Simulation summary

TiCaP2O8 [C2/m, no. 12]; r²SCAN (remark: doubtful); hole mass (harmonic mean over directions): 3.520 m_e
C12H12N2Te2 [P-1, no. 2]; LDA; hole mass (harmonic mean over directions): 1.214 m_e
SOBr2 [P21/m, no. 11]; v2-sregTM (remark: doubtful); hole mass (harmonic mean over directions): 4.078 m_e
Cs2SeCl2Br4 [I4/mmm, no. 139]; WC (remark: doubtful); hole mass (harmonic mean over directions): 1.214 m_e
YGa2AlN4 [I-4]; r²SCAN-L; hole mass (harmonic mean over directions): 1.849 m_e
C2H4N2S2 [P21/c, no. 14], under 4 GPa pressure; r²SCAN+D4; hole mass (harmonic mean over directions): 2.387 m_e
potassium lead iodide (K2PbI4) [Imma, no. 74]; BEEF-vdW; hole mass (harmonic mean over directions): 2.160 m_e
magnesium copper fluoride (MgCu2F12) [P-4m2, no. 115], under 1 GPa pressure; r²SCAN+D3(BJ); hole mass (harmonic mean over directions): 1.843 m_e
Pb2ScBiO6 [Fm-3m], on the lattice of Pb2ScNbO6; LDA; hole mass (harmonic mean over directions): 0.540 m_e
digallium pentatelluride [I4/m, no. 87], [001], [100] shear strain component = +3.38%; GGA-PBEsol (remark: doubtful); hole mass (harmonic mean over directions): 0.292 m_e
IrAsTe [Pca21, no. 29], uniaxial strain ∥ [010]: -2.25%; GGA-PBEsol; hole mass (harmonic mean over directions): 0.328 m_e; median energy of the optical transitions: 3.399 eV; energy relative to the unstrained cell: 9.387 meV/atom; uniaxial stress, positive in tension: -6.868 GPa
wolframite-type zinc tungstate, under 20 GPa pressure; r²SCAN (remark: doubtful); hole mass (harmonic mean over directions): 2.142 m_e
C4Cl4S3 [P-1, no. 2], under 3 GPa pressure; EV93; hole mass (harmonic mean over directions): 3.394 m_e
ordered Ba2Cu2Te0.5S0.5Se2 [P-1, no. 2]; r²SCAN (remark: doubtful); hole mass (harmonic mean over directions): 0.767 m_e
α-nitrogen [Pa-3, no. 205], [001], [110] shear strain component = +1.5%; HSE06+D3(BJ) (remark: doubtful); hole mass (harmonic mean over directions): 8.635 m_e
indium scandium zinc oxide (InScZnO4) [R3m, no. 160], biaxial ε∥ = +1%, (0001) plane; r²SCAN (remark: doubtful); hole mass (harmonic mean over directions): 2.216 m_e